{"compound": "amorphous SiO2 with 4.1 OH per nm²", "system": "reaction [C7H17NO2Si]H* + MoO2Cl2 → [C7H17NO2Si]MoO2Cl* + HCl at a full inhibitor layer of (3-aminopropyl)triethoxysilane (bound by APTES + H* → SiC7H18NO2* + C2H6O; 1.4 per nm²), 1.45 nm² cell, gas at 10 Pa", "method": "transition-state theory on ωB97M-V//r2SCAN+rVV10", "remark": "not checked against measurements; one patch of a glass that a learned potential made; the slab has a lower form; with estimated vibrations", "log10 k_fwd (k_fwd in s⁻¹, adsorbed reactant) at 400 °C": 3.9}
{"compound": "β-Si3N4(0001) with 6.0 × 10¹⁴ cm⁻² OH and 6.0 × 10¹⁴ cm⁻² NH", "system": "reaction O-H* + Hf(MeCp)2Me2 → O-Hf(MeCp)Me2* + MeCpH (Hf(MeCp)2Me2 = dimethylbis(methylcyclopentadienyl)hafnium), surface cell area 1.50 nm², p = 10 Pa", "method": "transition-state theory on ωB97M-V//r2SCAN+rVV10", "remark": "r2SCAN+rVV10 missed its lab check on sticking probabilities; a lower path may exist; the slab has a lower form; with estimated vibrations", "log10 k_fwd (k_fwd in s⁻¹, adsorbed reactant) at 250 °C": -5.0}
{"compound": "non-crystalline HfO2 with 6.7 surface OH groups per square nanometer", "system": "reaction O-H* + Ru(tmm)(CO)3 → O-Ru(CO)3(tmm·H)* (Ru(tmm)(CO)3 = tricarbonyl(trimethylenemethane)ruthenium) at a full inhibitor layer of acetylacetone (enol) (bound by Hacac + OH* → C5H7O2* + H2O; 3.3 per nm²), surface cell area 1.19 nm², p = 10 Pa", "method": "transition-state theory on rev-vdW-DF2//r2SCAN+rVV10", "remark": "not checked against measurements; a higher saddle may lie on the way; a surface atom is drawn up, over an unknown barrier; an unconfirmed saddle; one patch of a glass that a learned potential made; with estimated vibrations", "log10 k_fwd (k_fwd in s⁻¹, adsorbed reactant) at 250 °C": -14.5}
{"compound": "W(110) (clean surface)", "system": "reaction [C8H20NSi]* + Hf(NMe2)4 → NMe2* + [C8H20NSi]Hf(NMe2)3* (Hf(NMe2)4 = tetrakis(dimethylamido)hafnium) at a full inhibitor layer of butyl(dimethylamino)dimethylsilane (bound by SiMe2(nBu)(NMe2) → SiC8H20N* + ½ H2; 2.0 per nm²), less one molecule per cell,, surface cell area 1.48 nm², p = 10 Pa", "method": "transition-state theory on optB88-vdW//r2SCAN+rVV10", "remark": "not checked against measurements; an unconfirmed saddle; with estimated vibrations", "log10 k_fwd (k_fwd in s⁻¹, adsorbed reactant) at 250 °C": -11.9}
{"compound": "non-crystalline Al2O3 with 7.2 surface OH groups per square nanometer", "system": "reaction O-H* + Mo(NMe2)4 → O-Mo(NMe2)3* + HNMe2 (Mo(NMe2)4 = tetrakis(dimethylamido)molybdenum) at a full inhibitor layer of aniline (bound by aniline + OH* → C6H6N* + H2O; 4.5 per nm²), less one molecule per cell,, surface cell area 1.11 nm², p = 10 Pa", "method": "transition-state theory on rev-vdW-DF2//r2SCAN+rVV10", "remark": "not checked against measurements; from a constrained structure, not a true saddle; one patch of a glass that a learned potential made; the slab has a lower form; with estimated vibrations", "log10 k_fwd (k_fwd in s⁻¹, adsorbed reactant) at 250 °C": -40.2}
{"compound": "Ru(0001)-(2×2)-O (0.25 ML, hcp sites)", "system": "reaction H2 → H* + H* (with one H going to the surface's O), surface cell area 1.01 nm², p = 10 Pa", "method": "transition-state theory on rev-vdW-DF2//r2SCAN+rVV10", "remark": "r2SCAN+rVV10 missed its lab check on barriers; with estimated vibrations", "log10 k_fwd (k_fwd in s⁻¹, adsorbed reactant) at 250 °C": 1.9}
{"compound": "Cu(110) (clean surface)", "system": "reaction SiMe3(NMe2) → SiMe3* + NMe2* (SiMe3(NMe2) = (dimethylamino)trimethylsilane), surface cell area 1.08 nm², p = 10 Pa", "method": "transition-state theory on rev-vdW-DF2//r2SCAN+rVV10", "remark": "this method missed its lab check on sticking probabilities; a lower path may exist; with estimated vibrations", "log10 k_fwd (k_fwd in s⁻¹, adsorbed reactant) at 250 °C": -1.8}